Computed values

r2SCAN+U, at the excited state's structure predicts that Gd2Si2O7 [P21/c] (site: Gd2) has an energy depth of the 5d state of trivalent cerium below the conduction-band edge of 0.33 eV. r2SCAN+U, at the excited state's structure gives LaLuO3 [Pnma] an energy depth of the 5d state of trivalent cerium below the conduction-band edge of 0.80 eV. PBEsol, at the excited state's structure predicts that Sr3SiO5 [P4/ncc] (site: Sr1) has an energy depth of the 5d state of trivalent cerium below the conduction-band edge of 0.95 eV. PBEsol, at the excited state's structure gives Sr2Si5N8 [Pmn21] an energy depth of the 5d state of trivalent cerium below the conduction-band edge of 1.31 eV. r2SCAN+U, at the excited state's structure gives Gd4Si3O12 [R3] an energy depth of the 5d state of trivalent cerium below the conduction-band edge of 0.70 eV. r2SCAN+U, at the excited state's structure predicts that Ca2Gd4Al7Si3O23N [C2] (site: Gd1) has an energy depth of the 5d state of trivalent cerium below the conduction-band edge of 0.39 eV. r2SCAN+U, at the excited state's structure predicts that LaGdSiO5 [P21/c] (site: Gd) has an energy depth of the 5d state of trivalent cerium below the conduction-band edge of 0.41 eV. PBEsol, at the excited state's structure predicts that CaGd2Al4SiO12 [I41/acd] (site: Ca) has an energy depth of the 5d state of trivalent cerium below the conduction-band edge of 1.19 eV.